DFT results

DFT-PBEsol gives a substitutional germanium atom in gold (Au) (remark: this method missed its lab check) a one third of the trace of the isotropic elastic dipole tensor, Tr(P)/3 (positive if the defect expands the lattice) of 1.2 eV.

DFT-r2SCAN gives a substitutional platinum atom in silicon (Si) (lowest formation energy configuration for each q) an isotropic elastic dipole in charge state +2 with the Fermi level at the VBM (positive for lattice expansion) of -0.4 eV.

DFT-PBEsol predicts that Pd on Ni's site in NiSi2 in Fm-3m (remark: not checked against measurements) has a one third of the trace of the isotropic elastic dipole tensor, Tr(P)/3 (positive if the defect expands the lattice) of 8.5 eV.

RPBE predicts that a zirconium substitutional on aluminum in CsCl-type ruthenium aluminide (remark: not checked against measurements) has a one third of the trace of the isotropic elastic dipole tensor, Tr(P)/3 (positive if the defect expands the lattice) of 10.4 eV.

DFT-HSE06 gives interstitial iron in zinc blende Si0.5Ge0.5 (alloy with ordered site occupancies, energetically preferred defect structure taken separately for each charge) (remark: not checked against measurements) an isotropic elastic dipole in charge state 0 (positive for lattice expansion) of 1.3 eV.

RPBE predicts that Ag on Ni's site in B2 NiAl in Pm-3m (remark: not checked against measurements) has a one third of the trace of the isotropic elastic dipole tensor, Tr(P)/3 (positive if the defect expands the lattice) of 8.1 eV.

DFT-HSE06 predicts that a tin substitutional on magnesium in magnesium oxide (MgO) (lowest formation energy configuration for each q) (remark: not checked against measurements) has an isotropic elastic dipole in charge state 0 (positive for lattice expansion) of 18.0 eV.

RPBE gives a substitutional cadmium atom in iridium (Ir) (remark: the same calculation in PBEsol missed its lab check) a one third of the trace of the isotropic elastic dipole tensor, Tr(P)/3 (positive if the defect expands the lattice) of 9.2 eV.